Computed values

Task: estimate the r2SCAN meta-GGA result for CaSbAsO₆ (No. 163) (at a temperature of 300 K).
Answer: lattice thermal conductivity within one 100 nm grain (a) 9.4 W/(m K), lattice thermal conductivity within one 100 nm grain (b) 9.4 W/(m K) and lattice thermal conductivity within one 100 nm grain (c) 3.6 W/(m K)

Q: What does r2SCAN meta-GGA give for MgMnMo₂N₄ (No. 13) (at a temperature of 600 K)?
A: The lattice thermal conductivity within one 100 nm grain (a) is 3.8 W/(m K), the lattice thermal conductivity within one 100 nm grain (b) is 14 W/(m K) and the lattice thermal conductivity within one 100 nm grain (c) is 14 W/(m K).

Task: estimate the r²SCAN+rVV10 result for NaTlAc₂Te₄ (No. 10) (at a temperature of 300 K).
Answer: lattice thermal conductivity within one 100 nm grain (a) 0.75 W/(m K), lattice thermal conductivity within one 100 nm grain (b) 0.94 W/(m K) and lattice thermal conductivity within one 100 nm grain (c) 0.57 W/(m K)

Task: estimate the r²SCAN+rVV10 result for ordered ZnTe₀.₅Se₀.₅ (No. 156) (at a temperature of 300 K).
Answer: lattice thermal conductivity within one 100 nm grain (a) 6.2 W/(m K), lattice thermal conductivity within one 100 nm grain (b) 6.2 W/(m K) and lattice thermal conductivity within one 100 nm grain (c) 5.0 W/(m K)

Task: estimate the r²SCAN+rVV10 result for Ba₂Ca₂BiAsO (No. 107) (at a temperature of 300 K).
Answer: lattice thermal conductivity within one 100 nm grain (a) 2.4 W/(m K), lattice thermal conductivity within one 100 nm grain (b) 2.4 W/(m K) and lattice thermal conductivity within one 100 nm grain (c) 0.72 W/(m K)

Task: estimate the r2SCAN meta-GGA result for Mg₃Hf₂ZrN₆ (No. 12) (at a temperature of 300 K).
Answer: lattice thermal conductivity within one 100 nm grain (a) 8.4 W/(m K), lattice thermal conductivity within one 100 nm grain (b) 8.0 W/(m K) and lattice thermal conductivity within one 100 nm grain (c) 4.5 W/(m K)

Task: estimate the r²SCAN+rVV10 result for W₃MoTe₂Se₆ (No. 187) (at a temperature of 600 K).
Answer: lattice thermal conductivity within one 100 nm grain (a) 12 W/(m K), lattice thermal conductivity within one 100 nm grain (b) 12 W/(m K) and lattice thermal conductivity within one 100 nm grain (c) 0.40 W/(m K)

Task: estimate the r²SCAN+U result for ScV2O6 (Cm) (at 300 K).
Answer: lattice thermal conductivity within one 100 nm grain (a) 1.9 W/(m K), lattice thermal conductivity within one 100 nm grain (b) 3.2 W/(m K) and lattice thermal conductivity within one 100 nm grain (c) 2.5 W/(m K)

Task: estimate the r²SCAN+rVV10 result for BaAgScTe3 (P21/m) (at 300 K).
Answer: lattice thermal conductivity within one 100 nm grain (a) 0.75 W/(m K), lattice thermal conductivity within one 100 nm grain (b) 1.6 W/(m K) and lattice thermal conductivity within one 100 nm grain (c) 0.66 W/(m K)

Task: estimate the r²SCAN+U result for NiScF6 (R-3) (at 300 K).
Answer: lattice thermal conductivity within one 100 nm grain (a) 4.3 W/(m K), lattice thermal conductivity within one 100 nm grain (b) 4.3 W/(m K) and lattice thermal conductivity within one 100 nm grain (c) 5.6 W/(m K)

Q: What does r2SCAN meta-GGA give for SrCuAs (No. 194) (at a temperature of 300 K)?
A: The lattice thermal conductivity within one 100 nm grain (a) is 4.3 W/(m K), the lattice thermal conductivity within one 100 nm grain (b) is 4.3 W/(m K) and the lattice thermal conductivity within one 100 nm grain (c) is 2.9 W/(m K).

Task: estimate the r2SCAN meta-GGA result for Zn₃MnS₄ (No. 156) (at a temperature of 300 K).
Answer: lattice thermal conductivity within one 100 nm grain (a) 8.6 W/(m K), lattice thermal conductivity within one 100 nm grain (b) 8.6 W/(m K) and lattice thermal conductivity within one 100 nm grain (c) 6.2 W/(m K)

Q: What does r²SCAN+rVV10 give for PtS2 (P63mc) (at 600 K)?
A: The lattice thermal conductivity within one 100 nm grain (a) is 29 W/(m K), the lattice thermal conductivity within one 100 nm grain (b) is 29 W/(m K) and the lattice thermal conductivity within one 100 nm grain (c) is 0.80 W/(m K).

Q: What does r2SCAN meta-GGA give for SrTi(BO₃)₂ (No. 148) (at a temperature of 600 K)?
A: The lattice thermal conductivity within one 100 nm grain (a) is 3.1 W/(m K), the lattice thermal conductivity within one 100 nm grain (b) is 3.1 W/(m K) and the lattice thermal conductivity within one 100 nm grain (c) is 1.5 W/(m K).

Q: What does r2SCAN meta-GGA give for Sr3ErRhO6 (R-3c) (at 300 K)?
A: The lattice thermal conductivity within one 100 nm grain (a) is 3.1 W/(m K), the lattice thermal conductivity within one 100 nm grain (b) is 3.1 W/(m K) and the lattice thermal conductivity within one 100 nm grain (c) is 5.5 W/(m K).

Q: What does r2SCAN meta-GGA give for LaMgB₃O₇ (No. 67) (at a temperature of 300 K)?
A: The lattice thermal conductivity within one 100 nm grain (a) is 7.8 W/(m K), the lattice thermal conductivity within one 100 nm grain (b) is 7.4 W/(m K) and the lattice thermal conductivity within one 100 nm grain (c) is 5.4 W/(m K).

Q: What does r²SCAN+U give for NiV2O6 (P-1) (at 300 K)?
A: The lattice thermal conductivity within one 100 nm grain (a) is 4.5 W/(m K), the lattice thermal conductivity within one 100 nm grain (b) is 3.9 W/(m K) and the lattice thermal conductivity within one 100 nm grain (c) is 4.3 W/(m K).

Q: What does r2SCAN meta-GGA give for YAg₂InO₄ (No. 164) (at a temperature of 300 K)?
A: The lattice thermal conductivity within one 100 nm grain (a) is 7.0 W/(m K), the lattice thermal conductivity within one 100 nm grain (b) is 7.0 W/(m K) and the lattice thermal conductivity within one 100 nm grain (c) is 9.4 W/(m K).

Task: estimate the r²SCAN+rVV10 result for ordered FeSe₀.₅S₀.₅ (No. 99) (at a temperature of 300 K).
Answer: lattice thermal conductivity within one 100 nm grain (a) 5.9 W/(m K), lattice thermal conductivity within one 100 nm grain (b) 5.9 W/(m K) and lattice thermal conductivity within one 100 nm grain (c) 0.81 W/(m K)

Q: What does r²SCAN+rVV10 give for Cs2CaEuBi2 (P-4m2) (at 300 K)?
A: The lattice thermal conductivity within one 100 nm grain (a) is 0.91 W/(m K), the lattice thermal conductivity within one 100 nm grain (b) is 0.91 W/(m K) and the lattice thermal conductivity within one 100 nm grain (c) is 0.50 W/(m K).

Q: What does r2SCAN meta-GGA give for RuGa₃ (No. 136) (at a temperature of 300 K)?
A: The lattice thermal conductivity within one 100 nm grain (a) is 3.6 W/(m K), the lattice thermal conductivity within one 100 nm grain (b) is 3.6 W/(m K) and the lattice thermal conductivity within one 100 nm grain (c) is 3.5 W/(m K).

Q: What does r2SCAN meta-GGA give for AgZn₂AlS₄ (No. 121) (at a temperature of 600 K)?
A: The lattice thermal conductivity within one 100 nm grain (a) is 1.3 W/(m K), the lattice thermal conductivity within one 100 nm grain (b) is 1.3 W/(m K) and the lattice thermal conductivity within one 100 nm grain (c) is 1.0 W/(m K).

Task: estimate the r2SCAN meta-GGA result for MgTa₂S₄ (No. 44) (at a temperature of 300 K).
Answer: lattice thermal conductivity within one 100 nm grain (a) 12 W/(m K), lattice thermal conductivity within one 100 nm grain (b) 2.9 W/(m K) and lattice thermal conductivity within one 100 nm grain (c) 10 W/(m K)

Task: estimate the r²SCAN+U result for Ca₃NiTiO₆ (No. 167) (at a temperature of 300 K).
Answer: lattice thermal conductivity within one 100 nm grain (a) 1.9 W/(m K), lattice thermal conductivity within one 100 nm grain (b) 1.9 W/(m K) and lattice thermal conductivity within one 100 nm grain (c) 2.9 W/(m K)